DD-PBE0 on HSE06 geometries run on β-N4Si3, complex of a carbon substitutional on nitrogen and a boron substitutional on silicon, charge -1, spin 1/2, on the N site with 3 Si at a mean 1.73 Å, about Cs symmetry, nucleus: N with 3 Si at 1.73 to 1.75 Å, 2.95 Å from the atom with the most spin, mean of 2 alike finished: isotropic ¹⁴N hyperfine coupling a = 3.06 MHz, axial ¹⁴N hyperfine coupling b (A∥ = a + 2b) = 0.74 MHz, quadrupole coupling eQVzz/h of ¹⁴N = -2.32 MHz, net spin on the atom (in its Voronoi cell) = 0.011 electrons